Calculated properties

Formula & Space group & Case & Functional & Cleaving energy [J m⁻²] \\
\hline
trigonal MoSeTe & P3m1, No. 156 & nanosheet, 2 layers & PET-OMat-S+D3(BJ) (machine-learned potential) & 0.59 \\
PtS2 & P-3m1 & sheet, 4 layers & PET-OMat-S+D3(BJ) (machine-learned potential) & 0.64 \\
1T-TiSe2 & P-3m1, No. 164 & nanosheet, 1 layer & DFT-LDA & 0.30 \\
InGaS2 & R3m & sheet, 4 layers & PET-OMAD-S+D3(BJ) (machine-learned potential) & 0.48 \\
monoclinic BiSbTe3 & C2/m, No. 12 & nanosheet, 2 layers & PBE+D3(BJ) & 0.46 \\
rhombohedral Bi2MnTe4 & R-3m, No. 166 & nanosheet, 1 layer & PET-OMat-S+D3(BJ) (machine-learned potential) & 0.41 \\
trigonal SnSSe & P3m1, No. 156 & nanosheet, 1 layer & PBE+D3(BJ) & 0.34 \\
rhombohedral MoS2 & - & nanosheet, 2 layers & PBE+D3(BJ) & 0.55 \\
rhombohedral GaInSSe & R3m, No. 160 & nanosheet, 3 layers & PBE+D3(BJ) & 0.31 \\
r-BN & - & nanosheet, 3 layers & DFT-LDA & 0.16 \\
Al2TeSe & R3m & sheet, 2 layers & SevenNet-l3i5+D3(BJ) (machine-learned potential) & 0.24 \\
ZrTiSeS5 & Pm & sheet, 2 layers & PET-OMAD-S+D3(BJ) (machine-learned potential) & 0.66 \\